First-principles data

According to DD-r²SCANH, Na2CdSnTe4 (I-4) has a calculated lowest direct bandgap of 2.406 eV.
At the r2SCAN level, NbTaSnO6 (Cm, no. 8) ((001) biaxial strain, ε = +1%) shows a calculated lowest direct bandgap of 2.750 eV.
According to HSE06, MgCdZn2O4 (Pmm2) has a calculated lowest direct bandgap of 2.320 eV.
According to HSEsol, HP3-silicon disulfide ([001] axis strained by -4.5%, remaining dimensions unchanged) has a calculated lowest direct bandgap of 3.996 eV.
According to HSE06, Sc2O2Se (P-3m1, no. 164) has a calculated lowest direct bandgap of 2.920 eV.
At the HSE06 level, ordered Ga0.5Al0.5As0.5Sb0.5 (Pmc21, no. 26) (under biaxial strain of +1% in the (100) plane, other dimensions fixed) shows a calculated lowest direct bandgap of 0.788 eV, a strain-induced change in total energy of 2.498 meV per atom and an average in-plane stress (tensile positive) of 1.511 GPa.
According to MS2, ordered Sn0.125Si0.875 (R3m, no. 160) has a calculated lowest direct bandgap of 0.914 eV.
According to HSE06, TlMgO6Br (P312, no. 149) (remark: doubtful) has a calculated lowest direct bandgap of 1.487 eV.